## methylated amorphous SiO₂ with 2.8 × 10¹⁴ Si-CH₃/cm² and 1.4 × 10¹⁴ OH/cm² (SiOCH model), reaction O-H* + Ru(EtCp)2 → O-Ru(EtCp)* + EtCpH (Ru(EtCp)2 = bis(ethylcyclopentadienyl)ruthenium) at a full inhibitor layer of HCOOH (bound by HCOOH + OH* → CHO2* + H2O; 1.4 per nm²), less one molecule per cell,, at a gas pressure of 10 Pa, in a 1.45 nm² simulation cell
transition-state theory on rev-vdW-DF2//r2SCAN+rVV10 results
remark: not checked against measurements; one patch of a glass that a learned potential made; the slab may have a lower form; with estimated vibrations
log10 of the net turnover frequency in s⁻¹ at 150 °C, neglecting competing reactions: -24.8
log10 of the net turnover frequency in s⁻¹ at 250 °C, neglecting competing reactions: -19.3
log10 of the net turnover frequency in s⁻¹ at 350 °C, neglecting competing reactions: -15.8